Crystal  Symmetry  Functional  Result
Y3P2S  No. 164  r2SCAN meta-GGA  Im ε_inter at ħω = 3 eV 7.1; Im ε_inter at ħω = 5 eV 8.2
In5Se  No. 123  r2SCAN meta-GGA  Im ε_inter at ħω = 3 eV 9.4; Im ε_inter at ħω = 5 eV 3.1
TaFeIrAl  F-43m  r2SCAN meta-GGA  Im ε_inter at ħω = 0.5 eV 41; Im ε_inter at ħω = 0.75 eV 30; Im ε_inter at ħω = 1 eV 21; Im ε_inter at ħω = 1.25 eV 19; Im ε_inter at ħω = 1.5 eV 15; Im ε_inter at ħω = 2 eV 17
BaMg2PdAl  No. 123  r2SCAN meta-GGA  Im ε_inter at ħω = 0.5 eV 17; Im ε_inter at ħω = 0.75 eV 20; Im ε_inter at ħω = 1 eV 18; Im ε_inter at ħω = 1.25 eV 14; Im ε_inter at ħω = 1.5 eV 13; Im ε_inter at ħω = 2 eV 17
Ta3FeRu2  No. 65  r2SCAN meta-GGA  Im ε_inter at ħω = 0.5 eV 61; Im ε_inter at ħω = 0.75 eV 44; Im ε_inter at ħω = 1 eV 37; Im ε_inter at ħω = 1.25 eV 34; Im ε_inter at ħω = 1.5 eV 30; Im ε_inter at ħω = 2 eV 22
BaSr2Cd4  No. 71  r2SCAN meta-GGA  Im ε_inter at ħω = 3 eV 3.3; Im ε_inter at ħω = 5 eV 3.1
YbAgAuSi2  No. 119  r2SCAN meta-GGA  Im ε_inter at ħω = 0.5 eV 72; Im ε_inter at ħω = 0.75 eV 52; Im ε_inter at ħω = 1 eV 19; Im ε_inter at ħω = 1.25 eV 16; Im ε_inter at ħω = 1.5 eV 11; Im ε_inter at ħω = 2 eV 13
Nb10Si3B3  No. 42  r2SCAN meta-GGA  Im ε_inter at ħω = 3 eV 17; Im ε_inter at ħω = 5 eV 13